First-principles data

## amorphous InGaZnO4 network, reaction Ga-O + H2 → Ga-H + H-O of one molecule with one Ga-O bond, at one 1.86 Å bond picked as typical, with the attacked Ga bonded to 4 O, and the leaving O to 2 Ga, 1 Zn and 1 In at angles of 83°, 98° and 116° to the bond
transition-state theory on r2SCAN+rVV10 results
remark: not checked against measurements; a learned potential made the glass; other bonds change too; may be several orders of magnitude too high; the search is unsure in glasses with a metal; reducing the cations instead may be far more favourable; the attacked bond doesn't fully break; no tunnelling or back reaction
base-10 logarithm of the unimolecular rate constant in s⁻¹ for reaction of the pre-reactive complex at 25 °C: -5.7
log10 of the reaction rate per bond in s⁻¹ at 25 °C, in equilibrium with the gas at 1 bar: -29.8

## NH2 at the β-Si3N4(0001) surface with F and NH densities of 6.0 and 6.0 per nm², 0.67 intact molecules per nm²
r2SCAN+rVV10 results
net atoms-in-molecules (Bader) charge on the adsorbate: 0.03 e
vacuum energy level shift on adsorption: -0.37 eV
modulus of the adsorbate's Hirshfeld-projected spin magnetic moment: 0.95 μ_B

## Gd/F co-substituted polar orthorhombic Hf0.5Zr0.5O2, Gd at 3.12% of the cation sublattice and F at 1.56% of the anion sublattice, zero pressure, single Zr16Hf15GdO63F SQS realization, uniform (no nucleation or domain walls) switching via Pbcm with through-plane O displacement past the cations
r2SCAN+rVV10 results
mean anion travel with respect to the cation sublattice: 0.697 Å
path-averaged Z* per anion: -2.00 e

## clean Mo(110) surface, C atom (in C2H5; bonded to 3 H and C, and to Mo of the surface) of reacted GaEt3 (split into C4H10Ga (on Mo) and C2H5 (on Mo)), at a coverage of 0.89/nm²
PBEsol ΔSCF on r2SCAN+rVV10 geometries results
remark: its lab check passed, but had no case like this; other products may be lower
binding energy Eb of the carbon 1s level with respect to the Fermi energy after calibration to one experimental line: 285.02 eV

## amorphous form of In2O3, O atom (neighbours In at 2.08 Å (which has 6 O), In at 2.13 Å (6 O), In at 2.27 Å (5 O), In at 2.29 Å (6 O)), sample 4, generated by quenching, no defect introduced
r2SCAN ΔSCF results
remark: not checked against measurements; a learned potential made the glass
O 1s XPS binding energy shift vs. the mean over O atoms in the defect-free film: 0.16 eV

## N-substituted 2H-WSe2 (P63/mmc, 1.56% of Se replaced, N_N = 5.0×10²⁰ cm⁻³), bulk layered material, ordered neutral dopants, lattice constants fixed at pristine r2SCAN+rVV10 values, SOC neglected
LAK on r2SCAN+rVV10 geometries results
remark: not checked against measurements; its carriers are neither clearly free nor bound
magnetic moment per dopant atom: 0.88 μ_B
on-site magnetic moment of nitrogen: 0.14 μ_B
local magnetic moment on the neighbors of N: 0.05 μ_B

## SiO2 (amorphous, surface OH: 4.1 nm⁻²), band of the O-H stretch of hydrogen-bonded OH bonded to Si (the lower in wavenumber of 2 such; one mode per cell) at the reacting site before the step O-H* + SiH3(NiPr2) → O-SiH3* + HNiPr2, lateral cell size 1.5 nm²
r2SCAN+rVV10 results
remark: such values missed their lab check in r2SCAN+rVV10; one small patch, and a learned potential made the glass
harmonic frequency: 3516 cm⁻¹
harmonic frequency with H replaced by D: 2565 cm⁻¹

## beta-Ga2O3 (C2/m), interstitial Ga, charge +2, spin 1/2, about Cs symmetry, nucleus: Ga with 4 O at 1.82 to 2.13 Å and 1 Ga at 2.49 Å, part of the defect and with the most spin
DFT-HSE06 results
remark: this charge is never the stable one; the isotropic part lacks core polarization
⁶⁹Ga isotropic hyperfine coupling: 2219 MHz
⁶⁹Ga anisotropic hyperfine parameter b (A∥ = a + 2b): 72.7 MHz

## reaction OH* → H* + O* on Ni/Si-terminated NiSi(010) (axes b < a < c)
RPBE//rev-vdW-DF2 results
Ea from the adsorbed reactant: 1.15 eV

## gas-phase reaction LaCp2(hmds) → LaCp2 + hmds, hmds: bis(trimethylsilyl)amido
a collision-limit estimate on ωB97M-V//PBE0-D3(BJ) results
remark: not checked against measurements
log10 of the upper limit to the high-pressure-limit rate constant (s⁻¹) at 200 °C: -32.2
log10 of the upper limit to the high-pressure-limit rate constant (s⁻¹) at 300 °C: -22.8
log10 of the upper limit to the high-pressure-limit rate constant (s⁻¹) at 400 °C: -16.3

## gaseous GeCl3(OAc), name: (acetato)trichlorogermane
binary-encounter-Bethe (BEB) theory on Hartree-Fock orbitals with an ωB97M-V threshold results
remark: not checked against measurements
total EI cross section (12 eV): 0.0942 Å²
total EI cross section (15 eV): 1.14 Å²
total EI cross section (20 eV): 4.83 Å²
total EI cross section (30 eV): 10.7 Å²
total EI cross section (50 eV): 16.0 Å²
total EI cross section (70 eV): 17.5 Å²

## the gas-phase dissociative ionization e⁻ + PH2I → PH2 + I⁺ + 2 e⁻
r2SCAN-D4//ωB97X-D3(BJ) results
remark: not checked against measurements
Eth (thermochemical, 0 K): 12.47 eV

## neutral Xe atom interacting with a neutral Bi atom in vacuum, lowest-energy state found, μ > 0 for Bi(δ+) polarity
scalar-relativistic r2SCAN results
μ at 4 Å separation: -0.27 D

## gas-phase dissociative electron attachment e⁻ + PMe2(NCO) → PMe(NCO)⁻ + CH3
ωB97M-V//ωB97X-D3(BJ) results
remark: not checked against measurements
Eth (thermochemical, 0 K): 1.86 eV

## the reaction BN(C(CH3)(NCH3))(CH3)* → Me-amd* + B* on Ir(111), Me-amd: N,N'-dimethylacetamidinate
rev-vdW-DF2 results
remark: not checked against measurements
ΔE of reaction with adsorbates at infinite separation: 0.85 eV

## P substituting for Si at the Σ9 (221)[1-10] symmetric tilt grain boundary in fluorite CoSi2, most stable site, one solute atom per 1.27 nm²
DFT-r2SCAN results
r_min(P–Co) measured from the solute: 2.16 Å
r_min(P–Si) measured from the solute: 2.28 Å
Bader charge of the P solute: -0.66 e
V_Vor(P solute): 14.0 Å³

## reaction (EtCp)* → cyclo[C(CHCH3)CHCHCHCH]* + H* on Si-terminated IrSi(011) (axes b < a < c)
optB88-vdW//rev-vdW-DF2 results
remark: not checked against measurements
ΔE of reaction with adsorbates at infinite separation: -0.06 eV

## gas-phase dissociative electron attachment e⁻ + GeH2(PMe3) → GeH2⁻ + PMe3
B2GP-PLYP-D3(BJ)//ωB97X-D3(BJ) results
remark: not checked against measurements
Eth (thermochemical, 0 K): 0.51 eV

## α-Al2O3 (R-3c, No. 167), C–vacancy defect pair (C_O–V_O), charge-state-specific ground-state geometry
DFT-HSE06 results
remark: the supercell may bias an open shell's anisotropy; not checked against measurements
lowest eigenvalue of the elastic dipole tensor in charge state +1, with the Fermi level at the VBM (positive for lattice expansion): 7.7 eV
intermediate principal value of the elastic dipole tensor (positive = expansive) for charge state +1, Fermi level at the VBM: 13.1 eV
maximum eigenvalue of the elastic dipole tensor Pij for q = +1 and EF = E_VBM (positive = expansive): 16.4 eV

## wurtzite ZnO, oxygen divacancy (V_O–V_O), charge +2, atom: Zn with 2 O at 1.95 to 1.96 Å and 3 Zn at 2.63 to 2.74 Å, 1.5 Å from the defect
DFT-r2SCAN results
remark: the vacancy's electrons may be shared out unevenly
QTAIM atomic charge of Zn in the ground state: 0.65 e
defect-induced change in the Bader charge on zinc: -0.62 e

## O interstitial near the amorphous HfO2/amorphous InGaZn4O7 interface, d = 1.2 Å into a-HfO2 from interface 1, configuration 2 O at q = +2 and 2 Hf + 1 Zn at q = -2, EF − EV(a-InGaZn4O7) = 0, O2-molecule chemical potential
DFT-HSE06 results
remark: one site in one model; its depth differs with its charge; not checked against measurements
formation energy (q = +2): -1.56 eV

## F-terminated Si(100)-(2×1) (one F per dimer atom), Cl atom (bonded to Si of the surface) of reacted SiHCl3 (split into Cl2FHSi (with F from the slab, with no bond to the surface) and Cl (on Si)), at a coverage of 0.85/nm²
HSE06 ΔSCF on r2SCAN+rVV10 geometries results
remark: its lab check passed, but had no case like this; other products may be lower
Cl 2p3/2 XPS binding energy referred to the vacuum level of the surface before adsorption and calibrated to a single measured peak: 205.11 eV

## yttrium and fluorine co-doped monoclinic Hf0.5Zr0.5O2 (P21/c) with cation-site and anion-site dopant fractions of 6.25% and 3.12% respectively, stress-free, Hf15Zr15Y2O62F2 SQS supercell, one configuration
r2SCAN+rVV10 results
beta angle of the monoclinic unit cell: 99.2 degrees
V per cation: 35.07 Å³

## Pd4Nb5P4 (I4/m, No. 87), crystal structure from r2SCAN
HSE06 + Boltzmann transport with a constant mean free path results
remark: the same calculation in r2SCAN missed its lab check
effective carrier density derived from the magnitude of the averaged Hall coefficient at 295 K: 1.73 ×10²² cm⁻³
μH(295 K) per nm of mean free path: 1.48 cm²/Vs

## ZrN (Fm-3m, No. 225), isolated [111] wire in vacuum, 0.62 nm in diameter,, wire stoichiometry Zr10N10, 20 atoms in the 1D unit cell
PBEsol on rescaled r2SCAN geometries results
remark: not checked against measurements
energy ΔE above the bulk crystalline phase (T = 0 K): 1.374 eV atom⁻¹
effective surface energy γ_eff at 0 K (excess energy per nominal area): 2.88 J/m2

## T-phase (P4mm) BaTiO3 (001) layer between two grounded Ag (001) contacts, 16 cation planes thick, ending in TiO2 below and BaO above, fcc Ag strained to fit the film, abrupt single-domain model, polarized toward the top interface, planes counted from the interface that the polarization points away from
r2SCAN+rVV10 results
remark: not checked against measurements
local cation–anion polar displacement normal to the interface at cation plane 1: 0.17 Å
local cation–anion polar displacement normal to the interface at cation plane 2: 0.09 Å
local cation–anion polar displacement normal to the interface at cation plane 3: 0.16 Å
local cation–anion polar displacement normal to the interface at cation plane 4: 0.13 Å
local cation–anion polar displacement normal to the interface at cation plane 5: 0.15 Å
local cation–anion polar displacement normal to the interface at cation plane 6: 0.12 Å

## 2H-WSe2, Pd incorporated on the W sublattice (Pd_W)
r2SCAN+rVV10 with HSE06 band edges results
remark: a charge may not be stable
lowest stable charge state q: -2 e

## freestanding (111)-oriented HfO2 thin film 5 cation layers thick, cut from the ferroelectric orthorhombic Pca2_1 phase, polar c axis, coverage of 1 NH3 per 45 Å² on each face
r2SCAN+rVV10 results
remark: not checked against measurements
energy of the uncleaved crystal above the bulk monoclinic phase (space group P21/c): 44.8 meV per cation

## gaseous iPr⁺, singlet, cation of: isopropyl radical
ωB97X-D3(BJ) results
zero-point vibrational energy: 2.420 eV

## gas-phase dissociative electron attachment e⁻ + Se(OEt)2 → Se(OEt) + OEt⁻
B2GP-PLYP-D3(BJ)//ωB97X-D3(BJ) results
remark: not checked against measurements
Eth (thermochemical, 0 K): 0.79 eV

## an extra Mo atom in amorphous Nb2O5, charge +4, Fermi level at mid-gap, mean over cells' lowest sites
r2SCAN+rVV10 on r2SCAN geometries results
remark: not checked against measurements; a learned potential made the glass; charge or spin leaves the guest in some cells
formation energy with μ_Mo = E(bulk Mo): -3.71 eV
solution energy relative to an isolated Mo atom: -9.69 eV

## SiO2 on Si(001), Si atom (bonded to 1 F at 1.57 Å and 3 O at 1.60 Å; bonded to the added F; 3.7 Å into the amorphous SiO2 from the interface) at an O dangling bond (backed by one Si) with F in place of the O (charge 0; 3.9 Å into the amorphous SiO2 from the interface) in a stack
r2SCAN ΔSCF on HSE06 geometries results
remark: atoms' shifts narrowly missed their lab check; one small model of the interface; the frozen core made Si's shifts 12% too large in test molecules; includes this model's interface dipole
Si 2p BE shift (zero at the mean line inside defect-free Si): 4.43 eV